DFT results

When a hydrogen interstitial (H$_{\mathrm{i}}$) in SrC$_2$O$_2$N$_2$ in No. 161 is calculated with DD-RSH-CAM, the transition level above valence band (+1/-1) is 4.58 eV and the transition level below conduction band (+1/-1) is 2.70 eV.
We ran HSE06 on O vacancy in Bi3NbO7 in P-1 (site 2i at 0.28 0.04 0.43) (remark: further charges may be stable; By its imaginary polar vibration the perfect crystal would distort at 0 K, and these numbers are for the undistorted form) and found that its transition level above valence band (+2/0) is 2.74 eV and its transition level below conduction band (+2/0) is 0.77 eV.
We ran HSE06 on an aluminum substitutional on silicon (Al$_{\mathrm{Si}}$) in Si$_2$CN$_4$ in No. 41 (remark: further charges may be stable) and found that its transition level above valence band (+1/0) is 0.07 eV, its transition level below conduction band (+1/0) is 5.72 eV, its transition level above valence band (0/-1) is 0.63 eV and its transition level below conduction band (0/-1) is 5.16 eV.
When a nitrogen substitutional on selenium (N$_{\mathrm{Se}}$) in In$_2$ZnSe$_2$S$_2$ in No. 1 (site 1a at 0.13 0.64 0.73) is calculated with HSE06, the transition level above valence band (0/-1) is 1.12 eV and the transition level below conduction band (0/-1) is 1.06 eV.
When the oxygen self-interstitial paired with a sulfur substitutional on oxygen (O$_{\mathrm{i}}$–S$_{\mathrm{O}}$) in alpha-quartz SiO$_2$ in No. 154 is calculated with r²SCAN, the transition level above valence band (+1/0) is 1.55 eV and the transition level above valence band (0/-2) is 4.30 eV.
We ran r2SCAN with HSE06 band edges on a zirconium substitutional on lanthanum (Zr$_{\mathrm{La}}$) in pyrochlore Hf$_2$La$_2$O$_7$ in No. 227 and found that its transition level above valence band (+1/0) is 4.86 eV, its transition level below conduction band (+1/0) is 1.13 eV, its transition level above valence band (-2/-3) is 5.36 eV and its transition level below conduction band (-2/-3) is 0.62 eV.
We ran r2SCAN+rVV10 with HSE06 band edges on the cadmium self-interstitial (Cd$_{\mathrm{i}}$) in ZnCdTe$_2$ in No. 8 and found that its transition level above valence band (+2/+1) is 0.72 eV, its transition level below conduction band (+2/+1) is 1.12 eV, its transition level above valence band (+1/0) is 1.00 eV and its transition level below conduction band (+1/0) is 0.84 eV.
When a nitrogen substitutional on oxygen (N$_{\mathrm{O}}$) in C$_4$H$_4$CaO$_6$ in No. 15 (site 8f at 0.05 0.34 0.99) is calculated with r2SCAN+rVV10 with HSE06 band edges, the transition level above valence band (+1/-1) is 2.49 eV and the transition level below conduction band (+1/-1) is 3.82 eV.